Simulation summary

## a-SiO2 with a surface OH coverage of 4.1 per nm², reaction O-H* + RuO4 → O-RuO3(OH)* at a full inhibitor layer of CF3COOH (bound by CF3COOH + OH* → C2O2F3* + H2O; 3.4 per nm²), 1.45 nm² supercell
rev-vdW-DF2//r2SCAN+rVV10 results
remark: not checked against measurements; one patch of a glass that a learned potential made; the slab has a lower form
apparent activation energy relative to the separated reactants: 1.57 eV
activation energy E_a referenced to the adsorbed state: 1.89 eV
ΔE‡ shift of the TS level by the inhibitor (inhibited − uninhibited, best site on each): 0.86 eV
reaction energy from the separated reactants to the adsorbed products: 1.52 eV

## NbCl5 adsorbed on bare Si(100), with buckled dimers (p(2×2)), coverage 0.85 per nm², intact
HSE06-D3//r2SCAN+rVV10 results
remark: the same calculation in r2SCAN+rVV10 missed its lab check; the gap nearly closes, so it's sensitive to the cell and method; at best metastable, as a reacted form is lower in r2SCAN+rVV10
adsorption energy (negative if bound): -3.28 eV

## zinc blende Si0.5Ge0.5, P–F complex (P(Si)–F(i)), an ordered alloy, charge 0, atom: Ge with 3 Si at 2.41 to 2.43 Å, 1 P at 2.44 Å and 1 F at 2.94 Å, 2.4 Å from the defect
PBEsol ΔSCF on r2SCAN geometries results
remark: such values missed their lab check; one k-point can split like atoms by about 0.3 eV
change in germanium 2p binding energy from its perfect-crystal value: 0.35 eV

## SnS-type monolayer of SnS in its polar form, doped by two symmetric gates, carriers at 300 K, atoms held fixed
PBEsol with spin-orbit coupling results
remark: not checked against measurements; rough if the carriers fill a light pocket
Fermi level position with respect to the VBM for 10×10¹³ holes/cm²: -250 meV
Fermi level position with respect to the VBM for 3×10¹³ holes/cm²: -144 meV
Fermi level position with respect to the VBM for 1×10¹³ holes/cm²: -57 meV
Fermi level relative to the conduction band minimum at an electron density of 1×10¹³ cm⁻²: 73 meV
Fermi level relative to the conduction band minimum at an electron density of 3×10¹³ cm⁻²: 109 meV